First-principles data

Ta2MoN3 in No. 187, (11-20) surface plane, film thickness 8.7 Å | r²SCAN+rVV10 | work function φ 4.6 eV
Au4Zn in No. 166, (10-11) surface plane, film thickness 10.0 Å | DFT-HSE06 | D(E) averaged from about 0.2 eV below to about 0.2 eV above E_F 0.293 states/eV per atom
ZrPtSi2 in No. 63, substitutional As on the Si site (3-fold site), substituted fraction x = 1/36 | HISS | D(E) averaged from about 0.4 eV below to about 0.4 eV above E_F 0.177 states/eV per atom
La4AgAl in No. 123, neutral Ag antisite on the La site (next to 4 Ag, 1 Al and 9 La), pure-element reservoirs, 24-atom supercell | DFT-PBEsol | E_f 0.0 eV
HfZrBi in I4mm, (100) surface, 11.2 Å film | DFT-r2SCAN | E_surf 1.6 J/m2
Ca2Pd6Ge3 in No. 189 | DFT-PBEsol | average volume per atom 18 A^3/atom
W3Mo2Ni in No. 38, (110) surface plane, film thickness 7.8 Å | DFT-PBEsol | E_surf 3.3 J/m2
Sc3RuAl3Sn2 in P-62m, (10-10) surface, 6.0 Å film | HISS | computed band gap 0.0 eV
Cs2AuAs in Cmcm, neutral As vacancy, 32-atom cell | r²SCAN+D3(BJ)-ATM (remark: doubtful: the moment doesn't fit the electron count, so bands are partly filled on this k-mesh) | total spin magnetic moment of the cell 0.695 μ_B | largest atomic spin magnetic moment 0.032 μ_B
Mg3BeGe4P8 in No. 5 | DFT-HSE06 | mass density 3.091 g/cm^3 | mean nearest-neighbour distance 2.328 Å | unit-cell edge length a 7.873 Å | lattice parameter b 10.72 Å | unit-cell parameter c 7.894 Å | cell angle beta (conventional cell) 90.10 °
Hf5Te4 in I4/m, Na substituting for Hf (12-fold site), 1 in 15 | SevenNet-l3i5 (machine-learned potential) | substitutional energy 1.7 eV
VWIr2 in No. 74 | DFT-HSE06 | computed band gap 0.0 eV
LiTaNb2O8 in No. 2 | r²SCAN+rVV10 | computed band gap 3.8 eV
Sc3Zr in No. 12 | HSE03+SOC | D(E) averaged from about 0.4 eV below to about 0.4 eV above E_F 1.332 states/eV per atom
KTi2F7 in Cmmm | DFT-PBEsol | D(E) averaged from about 0.4 eV below to about 0.4 eV above E_F 0.368 states/eV per atom | near-E_F spin polarization 97.51 % | largest atomic spin magnetic moment 0.774 μ_B
Ge3N4 in No. 141, substitutional Mn on the Ge site (6-fold site), substituted fraction x = 1/12 | DFT-PBEsol | total spin magnetic moment of the cell 3 μ_B | largest atomic spin magnetic moment 2.485 μ_B
ZrFeSb in No. 186, (11-20) surface plane, film thickness 4.3 Å | PBEsol+DMFT | highest long-lived on-site d-electron moment in the paramagnetic (PM) phase 1.798 μ_B | max. d-shell μ_inst 2.322 μ_B | quasiparticle mass enhancement 3.720
Hf3CoGe2 in No. 62, (001) surface plane, film thickness 5.1 Å | r²SCAN+rVV10 | work function φ 4.2 eV
Mg2BrI3 in No. 6 | PET-MAD-S 1.6+D3(BJ) (machine-learned potential) | minimum optical phonon frequency ω_min at the Γ point (imaginary modes negative) 67.12 cm^-1
CaRh2GaSi in No. 129, substitutional Zn on the Ga site, substituted fraction x = 1/6 | r²SCAN+SOC | D(E) averaged from about 0.4 eV below to about 0.4 eV above E_F 0.344 states/eV per atom
LiSnAs in No. 166, (10-11) surface plane, film thickness 14.4 Å | DFT-HSE06 | E_vac − E_VBM 3.8 eV
Ti3NbIr4Co4 in Imm2 | SevenNet-0 (machine-learned potential) | E_f -0.5 eV per atom
MgCdSeTe in No. 160, (11-20) surface plane, film thickness 6.6 Å | HISS+SOC | E_vac − E_VBM 6.1 eV
AlAsSiS in No. 156 | rVV10 | bulk modulus K 35 GPa